crystal	system	theory	remark	log10 of the rate of crossing the barrier in s⁻¹ (from the gas at 1 Torr, per free site, 100 °C)	log10 of the rate of crossing the barrier in s⁻¹ (from the gas at 1 Torr, per free site, 200 °C)	log10 of the rate of crossing the barrier in s⁻¹ (from the gas at 1 Torr, per free site, 300 °C)	log10 of the rate of crossing the barrier in s⁻¹ (from the gas at 1 Torr, per free site, 400 °C)	log10 of the rate constant of crossing the barrier in s⁻¹ (from the adsorbed state, 100 °C)	log10 of the rate constant of crossing the barrier in s⁻¹ (from the adsorbed state, 200 °C)
α-cristobalite SiO$_{2}$(101) with single silanols (one OH per surface Si) at 4.9 per nm²	reaction O-H* + SiH2I2 → O-SiH2I* + HI (first ligand exchange), surface cell area 1.63 nm²	transition-state theory on r2SCAN+rVV10	this method missed its lab check on barriers	-3.5	-2.8	-2.4	-2.0	2.8	4.7
H-ended Si(110), one H bonded to each top-layer Si atom	reaction Si-H* + HfCl4 → Si-HfCl3* + HCl (ligand exchange on a hydrogen-ended surface), surface cell area 1.25 nm²	transition-state theory on rev-vdW-DF2//r2SCAN+rVV10	not checked against measurements	-22.0	-17.0	-13.6	-11.3	-14.6	-8.7